Calculated properties

HSE gives the silicon–fluorine complex (Si$_{Hf}$–F$_{O}$) in ordered Hf$_{0.5}$Zr$_{0.5}$O$_{2}$ (Pc, no. 7) (polar orthorhombic phase, Hf and Zr in alternate (001) planes, charge 0, spin 1/2, on the O site with 2 Hf and 1 Zr at a mean 2.11 Å, about C1 symmetry, nucleus: Zr with 7 O at 2.10 to 2.29 Å, 3.3 Å from the atom with the most spin) (remark: this charge is never the stable one; the isotropic part lacks core polarization) a b(⁹¹Zr) (axial hf coupling, A∥ = a + 2b) of -0.87 MHz.
ωB97X-D3(BJ) predicts that the gas-phase reaction Mo(MeCp)(CO)2(NO) + SiH(OSiH3)3 → MoH(CO)2(NO) + Si(OSiH3)3(cyclo[C(CH3)CHCHCHCH]) (second reactant: a molecular model of a hydride; surface modeled: silica) has a first reactant's reacting Mo–C bond length of 2.33 Å, a Mo–C Mayer bond order in the first reactant (reacting bond) of 1.75, a Hirshfeld stockholder charge of the first reactant's molybdenum atom of 0.35 e, a r(Si-H) for the reacting bond of reactant 2 of 1.47 Å, a Mayer's bond order for the reacting silicon-hydrogen bond in the second-listed reactant of 0.97 and a reaction-site Si charge in the second reactant from Hirshfeld population analysis of 0.56 e.
ωB97M-V//PBE0-D3(BJ) predicts that the gas-phase reaction WOCl4(AsH3) → WOCl4 + AsH3 (remark: this method missed its lab check) has a ΔG$_{rxn}$ at 298 K and 1 bar of -10 kJ/mol and a ΔG$_{rxn}$ at 500 K and 1 bar of -40 kJ/mol.
HSE06-D3(BJ)//r2SCAN+rVV10 predicts that the reaction O-GaEt2* + O3 → O-GaEt(OOOEt)* (oxidant's insertion; following O-H* + GaEt3 → O-GaEt2* + C2H6; the grafted Ga is bonded to one O and one OH of the surface) on hydroxylated α-cristobalite SiO$_{2}$(101) with 4.9 single silanols per nm² (1.63 nm² cell) (remark: not checked against measurements; a barrierless path may exist; a higher saddle may lie on the way; one determinant describes ozone poorly; the saddle covers only a later part of the step; the saddle covers only part of the step) has an E$_{a}$,rev of 2.42 eV.
optB88-vdW//rev-vdW-DF2 predicts that SiCl$_{4}$ on Si-terminated TaSi$_{2}$(10$\bar{1}$2) with 6.5 Br atoms per nm² preadsorbed (1.53 nm² cell) (remark: the same calculation in rev-vdW-DF2 missed its lab check on clean surfaces) has an energy of adsorption (negative = exothermic) of -0.49 eV and a weakening of adsorption relative to the clean surface (positive if weaker) of 0.03 eV.
r²SCAN gives P21/c HfO$_{2}$ co-doped with 3.12% Al and 3.12% Y on the cation sublattice, charge-compensated by vacancies on 1.56% of O sites (stress-free, one quasi-random Hf30AlYO63 cell) a mean static k value at fixed strain of 17.7, a minimum principal value of the static relative permittivity tensor at fixed strain of 15.2, an intermediate principal value of the clamped static dielectric tensor of 18.7 and a largest principal static relative permittivity ε^S of 19.3.
HSE predicts that a V_N–2F complex near the SiO$_{2}$/GaN(1$\bar{1}$00) interface (0.5 Å into the GaN from interface 1) (remark: one site in one model; includes a wider rearrangement of the stack; the carrier is trapped on other atoms nearby; not checked against measurements) has a binding energy of 2 F relative to free atoms (positive = bound), in charge state 0 before and after of 9.26 eV.
LC-ωPBE-D3(BJ)/SMD//B3LYP-D4 predicts that the aqueous cleavage of the Si-Si bond of SiH2(OH)-SiH3 (a cluster model of silicon) by HF2⁻ with NH4⁺ (3 further explicit waters, etchant at 1 mol/L, its parts already together, associative path) (remark: this method missed its lab check) has a G(product complex) − G(separated reactants) at 25 °C of -94.7 kJ/mol.
HSE gives the nitrogen–chlorine complex (N$_{O}$–Cl$_{O}$) in m-O$_{2}$Zr (charge +1, spin 1/2, on the O site with 3 Zr at a mean 2.09 Å and the O site with 3 Zr at a mean 2.09 Å, about C1 symmetry, nucleus: Zr with 5 O at 2.05 to 2.19 Å, 1 N at 2.23 Å and 1 Cl at 2.45 Å, 2.23 Å from the atom with the most spin) (remark: this charge is never the stable one; the isotropic part is numerically unsure by about 3 MHz; the isotropic part lacks core polarization) a ⁹¹Zr isotropic hyperfine coupling constant of 10.1 MHz.
HSE gives N replacing O, plus added F, near the interface of an amorphous SiO$_{2}$ layer on amorphous InGaZnO$_{4}$ (1.3 Å into the amorphous InGaZnO4 from interface 1) (remark: one site in one model; its depth differs with its charge) a total spin magnetic moment (q = -1) of 1 Bohr magnetons and a largest Hirshfeld atomic magnetic moment, on N, in charge state -1 of 0.80 Bohr magnetons.
PBEsol on rescaled r2SCAN geometries predicts that an added oxygen atom in amorphous Ta$_{50}$C$_{25}$N$_{25}$ (in one cell, at the most stable site, with nearby atoms Ta 1.99, Ta 2.01, Ta 2.21 Å away, without zero-point energy) (remark: not checked against measurements; a most stable site has a host atom moved to another place, and a lower one may have been missed; a learned potential made the glass) has a solution energy per atom at the most stable site relative to triplet O$_{2}$ gas of -4.19 eV.
ωB97M-V//ωB97X-D3(BJ) gives the vapor-phase oxidative addition (OA) step CuI + CH$_{3}$CH$_{2}$I → Cu(C$_{2}$H$_{5}$)I$_{2}$ an Eckart transmission coefficient κ at 100 °C (highest TS, triplet pathway) of 1.1, an Eckart transmission coefficient κ at 200 °C (highest TS, triplet pathway) of 1, an Eckart transmission coefficient κ at 300 °C (highest TS, triplet pathway) of 1 and an Eckart transmission coefficient κ at 400 °C (highest TS, triplet pathway) of 1.
harmonic transition-state theory on r2SCAN+rVV10//rev-vdW-DF2 predicts that the dissociation RuCl2(CO)3* → RuCl(CO)3* + Cl* on the mixed Ru/Si-terminated RuSi(110) surface (CsCl structure) precovered with 16.5 Ru atoms per nm² (0.97 nm² surface supercell) (remark: the same calculation in rev-vdW-DF2 missed its lab check on clean surfaces' barriers; the program warned about an electronic state; an adsorbed state may be short-lived; it may split as it lands; no saddle, as the path falls straight to the products; may be too fast, as any rise to the separated fragments isn't counted; further bonds break past the saddle) has a decadic logarithm of the forward rate coefficient in s⁻¹ at 200 °C of 12.9, a decadic logarithm of the forward rate coefficient in s⁻¹ at 300 °C of 12.8 and a decadic logarithm of the forward rate coefficient in s⁻¹ at 400 °C of 12.6.
PBEsol on r2SCAN geometries gives indium at an interstitial site in NiSi$_{2}$ (Fm$\bar{3}$m, no. 225) (remark: not checked against measurements; it pushes an atom of Si off its site) a dissolution energy of In, referenced to bulk In of 4.72 eV.
transition-state theory on r2SCAN+rVV10 gives a single Al adatom on monolayer h-BN under 3% of biaxial tension (remark: this method missed its lab check on barriers; only a scale, as the barrier is under 3 kT) a surface-diffusion hop rate per path, lowest-barrier direction, 25 °C of 2.5e+11 s⁻¹, a surface-diffusion hop rate per path, lowest-barrier direction, 100 °C of 4.4e+11 s⁻¹, a surface-diffusion hop rate per path, lowest-barrier direction, 250 °C of 8.4e+11 s⁻¹ and a surface-diffusion hop rate per path, lowest-barrier direction, 400 °C of 1.2e+12 s⁻¹.
DD-PBE0 + transition-state theory with r2SCAN prefactors predicts that H_i in a-Ga-Zn-O (Ga:Zn = 1:2) (156-atom sample no. 6) (remark: a learned potential made the glass; the activation energy is too high, to judge by measurements) has a log10(D [cm²/s]) (q = +1, T = 100 °C) of -16.0, a log10(D [cm²/s]) (q = +1, T = 200 °C) of -12.9, a log10(D [cm²/s]) (q = +1, T = 300 °C) of -10.8 and a log10(D [cm²/s]) (q = +1, T = 400 °C) of -9.4.
LDA on PBEsol geometries predicts that structurally amorphous Mo$_{60}$N$_{15}$O$_{25}$ (melt-quenched) (remark: a learned potential made the glass) has a Fermi-level density of states of 0.50 states/(eV atom).
r2SCAN+rVV10 predicts that a single Ir adatom on monolayer WS2 under 3% of biaxial tension (remark: this method missed its lab check on barriers) has a lowest hopping diffusion barrier of 1.180 eV.
r2SCAN-D4/SMD//B3LYP-D4 with 12 explicit outer waters predicts that the displacement of 2 H$_{2}$O from aqueous [Mo(H$_{2}$O)$_{6}$]³⁺ by one C$_{6}$H$_{4}$O$_{2}$²⁻ ion to form [Mo(C$_{6}$H$_{4}$O$_{2}$)(H$_{2}$O)$_{4}$]⁺ (ligand, in any protonation state: catecholate) (remark: the same calculation in ωB97M-V/SMD missed its lab check; the method's mean absolute error on like measurements is 2.9 log units) has a log₁₀ K$_{bind}$ (25 °C) of 21.4.
harmonic transition-state theory on RPBE//rev-vdW-DF2 gives the reaction NiCp(NO)* → Ni(cyclo[CCHCHCHCH])(NO)* + H* on Ni/Si-terminated NiSi(111) precovered with 2.6 N(CH3)2 per nm² (1.16 nm² cell) (remark: the layer rearranges into a higher form than its reference, and a lower one may exist; an adsorbed state may be short-lived; a lower path may have been missed; may be too fast, as any rise to the separated fragments isn't counted; the reactant is unbound in this method, so this means little) a decadic logarithm of the forward rate coefficient in s⁻¹ at 200 °C of -2.8, a decadic logarithm of the forward rate coefficient in s⁻¹ at 300 °C of 0.1 and a decadic logarithm of the forward rate coefficient in s⁻¹ at 400 °C of 2.1.
PBEsol on rescaled r2SCAN geometries gives the V_Ti–C complex in Si$_{2}$Ti (Cmcm, no. 63) (remark: not checked against measurements) a log₁₀ c$_{v}$ for 50% C trapping at 100 °C (c$_{v}$ in vacancies per host atom) of -8.2, a log₁₀ c$_{v}$ for 50% C trapping at 400 °C (c$_{v}$ in vacancies per host atom) of -4.7 and a log₁₀ c$_{v}$ for 50% C trapping at 800 °C (c$_{v}$ in vacancies per host atom) of -3.0.
r²SCAN predicts that rhodium interstitial in amorphous CaMgSi$_{2}$O$_{6}$ (charge 0, mean over cells) (remark: a learned potential made the glass) has a Rh Bader charge, initial configuration of migration of -0.04 e, a total magnetic moment in the initial state of migration of 1 Bohr magnetons, a distance between Rh and the closest neighboring atom in the initial configuration for migration of 2.05 Å and a lattice strain energy of the amorphous network before the migration jump of 2.54 eV.
DD-PBE0 gives O vacancy in a-SnO$_{2}$ (Fermi level at the conduction band minimum, against ½O2) (remark: a learned potential made the glass; not checked against measurements; some of its traps are shallow in r2SCAN, and may ionise in a larger cell; at some sites another trap is over 1 eV lower) a σ of the defect formation energy E^f over all sampled sites for q = 0 of 0.99 eV.
LAK on r2SCAN geometries gives an O atom (bonded to 3 In; to 2 In and 1 Ga without the defect; 2.26 Å from the defect) at interstitial H (charge -1; as H on metal; nearest metals Ga at 1.5 Å, In at 2.3 Å, Ga at 3.4 Å, Ga at 3.7 Å and Zn at 3.8 Å) in amorphous InGaZnO_x (In/Ga/Zn molar ratio 3/2/1) (remark: such values missed their lab check; a learned potential made the glass; usually not the lowest form at this charge; includes a lasting rearrangement of the glass) a nuclear quadrupole coupling constant C_Q of ¹⁷O of 5.34 MHz.